First-principles data

At the HSE12 level, a (10-10) film of Zr2NiZn3 (about 9 Å thick (on the ordered crystal's own axes)) shows a near-Fermi-level density of states (DOS, window half-width ≈ 0.2 eV) of 0.426 states/eV per atom, a spin polarization P close to the Fermi level of 0.78 % and a maximum site-projected spin moment of 0.849 Bohr magnetons. According to r2SCAN, the (010) surface of MgCu2O3 (Pmmn) (14.0 Å film) has a near-Fermi-level density of states (DOS, window half-width ≈ 0.2 eV) of 0.479 states/eV per atom.